compound; case; method; remark; result
SiMe3(OEt) adsorbed on amorphous SiO2 with 4.1 OH per nm²; coverage 0.69 × 10¹⁴ cm⁻², molecular state; HSE06-D3//r2SCAN+rVV10; "the same calculation in r2SCAN+rVV10 missed its lab check; one small patch, and a learned potential made the glass; the surface is metastable, as it has a lower form"; E_ads (negative for stable adsorption) -1.13 eV
[Al(NMe2)3]2 adsorbed on hydroxylated α-Al2O3(0001), with 15.3 bridging OH per nm²; coverage 0.73 per nm², intact; RPBE-D3//r2SCAN+rVV10; not checked against measurements; E_ads (negative for stable adsorption) -1.09 eV
MeOH adsorbed on TiN(111), with a full layer of O in the places of the next N; coverage 1.08 × 10¹⁴ cm⁻², molecular state; vdW-DF2; "not checked against measurements; the slab relaxes otherwise than in r2SCAN+rVV10; an idealized termination"; E_ads (negative for stable adsorption) -0.92 eV
NF3 on substrate-free monolayer h-BN; coverage 0.74 × 10¹⁴ cm⁻², molecular state; RPBE-D3//r2SCAN+rVV10; not checked against measurements; E_ads (negative for stable adsorption) -0.09 eV
trimethylindium on clean Mo(110); coverage 0.89 × 10¹⁴ cm⁻², molecular state; RPA@PBEsol//r2SCAN+rVV10; "not checked against measurements; partly dissociated, with a bond stretched by over 18%; at best metastable, as a reacted form is lower in r2SCAN+rVV10"; E_ads (negative for stable adsorption) -1.65 eV
TaF5 adsorbed on a free monolayer of MoS2; coverage 0.72 per nm², intact; ωB97M-V//r2SCAN+rVV10; "not checked against measurements; counts from the monomer, though the vapour can be largely dimers"; E_ads (negative for stable adsorption) -0.56 eV
NF3 on fluorinated monoclinic HfO2(-111) with 18.3 F/nm²; coverage 0.76 × 10¹⁴ cm⁻², molecular state; RPBE-D3//r2SCAN+rVV10; "not checked against measurements; the surface is metastable, as it has a lower form"; E_ads (negative for stable adsorption) -0.02 eV
MoOCl3 adsorbed on Si-terminated Mo3Si(110); -; RPBE//rev-vdW-DF2; the same calculation in rev-vdW-DF2 missed its lab check; "adsorption energy (negative values indicate binding) -1.20 eV; formation energy ΔE_f with respect to solid molybdenum and gaseous HCl, H2O and H2 -1.84 eV"